Calculated properties

Calculations on a pair made of Si at the La position and F at the O position in hexagonal lanthanum oxide (space group P3̄m1, No. 164) (charge +1, spin 1/2, on the O site with 6 La at a mean 2.73 Å, about C1 symmetry, nucleus: La with 7 O at 2.34 to 2.79 Å, 3.85 Å from the atom with the most spin) with r2SCAN on HSE06 geometries (remark: hardly checked against measurements for such a metal; this charge is never the stable one; the cell is far too small for this state; the orbital term is left out, and may be large; the isotropic part lacks core polarization) yield an isotropic part of the ¹³⁹La hyperfine tensor of 22.1 MHz and a ¹³⁹La dipolar hyperfine term A_dip (A∥ = A_iso + 2A_dip) of -0.39 MHz.

Calculations on La on Zr's site next to La on Zr's site in ZrSiO4 (space group I41/amd) (charge +2, spin 2, about C2 symmetry, nucleus: La with 8 O at 2.30 to 2.73 Å, part of the defect, 4.85 Å from the atom with the most spin, mean of 2 alike) with DFT-HSE06 (remark: the defect's images may have set the spin's place; the isotropic part lacks core polarization) yield an isotropic part of the ¹³⁹La hyperfine tensor of 3.22 MHz and a ¹³⁹La dipolar hyperfine term A_dip (A∥ = A_iso + 2A_dip) of -2.63 MHz.

With DD-PBE0 on HSE06 geometries, we obtain for a pair made of La at the Al position and Cl at the O position in α-alumina (charge 0, spin 1/2, about C1 symmetry, nucleus: La with 8 O at 2.16 to 2.81 Å and 1 Cl at 2.61 Å, part of the defect and with the most spin) (remark: this charge is never the stable one; the isotropic part lacks core polarization) an isotropic part of the ¹³⁹La hyperfine tensor of 27.5 MHz and a ¹³⁹La dipolar hyperfine term A_dip (A∥ = A_iso + 2A_dip) of 23.2 MHz.

Calculations on a pair made of La at the Hf position and Ga at the Hf position in ordered Hf₀.₅Zr₀.₅O₂ (space group Pc, No. 7) (polar orthorhombic phase, Hf and Zr in alternate (001) planes, charge -1, spin 1/2, about C1 symmetry, nucleus: La with 8 O at 2.31 to 2.93 Å, part of the defect, 4.48 Å from the atom with the most spin) with r2SCAN on HSE06 geometries (remark: this charge is never the stable one; the isotropic part lacks core polarization) yield an isotropic part of the ¹³⁹La hyperfine tensor of 93.8 MHz and a ¹³⁹La dipolar hyperfine term A_dip (A∥ = A_iso + 2A_dip) of 25.0 MHz.